First-principles data

compound	symmetry	case	theory	remark	substitution energy [eV]
Mg2RhGa	P63/mmc, hexagonal	substitutional Pb on the Ga site (Pb_Ga), 1 of 8 replaced	optB88-vdW	doubtful: it includes the strain energy of another functional's geometry	1.20
In3Se2S2	R3m	P substituting for S (site 1 of 2), 1 in 8	SG4	doubtful: it includes the strain energy of another functional's geometry	0.50
YCuAl	P31m	In substituting for Al, 1 in 9	PBEsol	-	0.07
NaN3	R-3m	P substituting for N (4-fold site), 1 in 39	PBEsol	-	1.19
Ga2TeS	-	substitutional Sn on the Ga site (Sn_Ga) (next to 1 Ga and 3 Te) in a sheet, 1 of 18 replaced	HSE06	doubtful: it includes the strain energy of another functional's geometry	1.63
chalcopyrite AgAlSe2	-	substitutional S on the Se site (S_Se), 1 of 16 replaced	r²SCAN+D4	-	-0.45
Pt2Ge	I4/mmm, tetragonal	substitutional Sb on the Ge site (Sb_Ge), 1 of 8 replaced	HSE06	-	0.58
Cu2ZnSnS4	P-42c, tetragonal	substitutional Al on the Sn site (Al_Sn), 1 of 4 replaced	HSE06	doubtful: it includes the strain energy of another functional's geometry	-1.17
BeZn7Te8	Amm2, orthorhombic	substitutional Hg on the Zn site (Hg_Zn) (site 1 of 4), 1 of 14 replaced	r2SCAN	-	0.87
alpha-Sn	-	substitutional C (C_Sn), 1 of 32 replaced	PET-MAD-S 1.6 (machine-learned potential)	-	3.03
Cd4Zn3S4Se3	R3m, rhombohedral	substitutional Br on the S site (Br_S) (site 3 of 4), 1 of 12 replaced	r2SCAN	-	1.25
Bi3InS6	Cm, monoclinic	substitutional Zn on the Bi site (Zn_Bi) (site 3 of 3), 1 of 9 replaced	MS0	doubtful: it includes the strain energy of another functional's geometry	0.37
V5MoSi2	P-4m2, tetragonal	substitutional Ti on the vanadium site (Ti_V) (site 1 of 2), 1 of 20 replaced	SevenNet-l3i5 (machine-learned potential)	-	-0.42
Cd7SSe2Te4	Cm, monoclinic	substitutional In on the Cd site (In_Cd) (site 4 of 7), 1 of 14 replaced	LDA	doubtful: it includes the strain energy of another functional's geometry	0.58
InAlP2	Pm, monoclinic	substitutional Si on the P site (Si_P) (site 1 of 6), 1 of 12 replaced	vdW-DF3-opt1	doubtful	1.87
IrPtSi4	Fddd, orthorhombic	substitutional Ga on the Si site (Ga_Si), 1 of 16 replaced	BEEF-vdW	doubtful: it includes the strain energy of another functional's geometry	0.02